AlFeLa2O6 [R-3, No. 148] was studied in revPBE (remark: not the ground state), where its net magnetization equals 0.50 μB/atom.
Within PBEsol+D3(BJ), Zr2LaKO6 [I-42m, No. 121] (3 GPa) is found to have a calculated VBM–CBM gap of 3.87 eV.
CoRuMo2 [P4/mmm, No. 123] (constrained to the Ta2RuCo lattice) was studied in MACE-MPA-0 (machine-learned potential) (remark: without LO-TO splitting), where its highest optical phonon frequency at Γ equals 118 1/cm.
LaCo2As4 [Fddd] was studied in DFT-PBE, where its volume equals 20.1 Å³/atom.
Within PET-MAD-S 1.6 (machine-learned potential), Sn2SrTi3O9 [Cmmm] (at 4 GPa) is found to have a volume of 11.8 Å³/atom.
hcp gold [P6_3/mmc, No. 194] was studied in PET-OMat-S (machine-learned potential), where its bulk modulus B0 equals 132 GPa. Measurements on Au (Fm-3m) find a bulk modulus of 173.2 GPa (300 K).
Within PBE+D3(BJ), SnSbF [P-6m2] (at 8 GPa) is found to have a unit cell dimension a of 4.412 Å, a lattice parameter c of 3.308 Å, a crystal density of 7.727 g cm⁻³, a mean nearest-neighbour distance of 2.710 Å, a shortest F–X distance (X in the first shell) of 2.547 Å and a longest center-to-vertex distance in the F coordination polyhedron of 2.547 Å.
Al2TeSe [R3m] was studied in r2SCAN+D3(BJ), where its volume equals 28.0 Å³/atom.
Within GFN1-xTB (tight binding), 3C-SiC [F-43m] is found to have a relative energy E_rel (reference: P3m1 structure) of -12.23 meV/atom.
AlNi2 [P-3m1, No. 164] (biaxial ε∥ = +1%, (11-20) plane) was studied in DFT (LDA), where its unit cell dimension a equals 3.960 Å, its lattice parameter c equals 4.908 Å, its crystal density equals 7.255 g cm⁻³, its mean nearest-neighbour distance equals 2.379 Å, its shortest Ni–X distance (X in the first shell) equals 2.342 Å and its longest center-to-vertex distance in the Ni coordination polyhedron equals 2.949 Å.
Within DFT-PBE, Sr2HfRuO6 [P4/mmm] (at 10 GPa) is found to have a D(E) averaged from about 0.2 eV below to about 0.2 eV above EF of 0.439 states/eV per atom.
Within DFT (r2SCAN), PbZn5S3Se3 [Cm] is found to have a crystal density of 5.154 g cm⁻³, a mean nearest-neighbour distance of 2.396 Å, a unit cell dimension a of 14.65 Å, a b lattice parameter of 3.977 Å, a lattice parameter c of 9.806 Å and an angle β between the conventional lattice vectors a and c of 102.1 deg.
Within SevenNet-l3i5 (machine-learned potential), AgNi [R-3m, No. 166] is found to have a bulk modulus B0 of 133 GPa.
Within DFT-PBE, Pb2Ag2ZrCa [P-62m, No. 189] (4 GPa) is found to have a volume of 23.0 Å³/atom.
CuAuCs2O2 [C2/m, No. 12] was studied in hybrid DFT (HSE06), where its calculated VBM–CBM gap equals 2.19 eV.
Sn2HfSiO8 [Pmmm, No. 47] was studied in DFT (r2SCAN), where its longest center-to-vertex distance in the Hf coordination polyhedron equals 2.029 Å.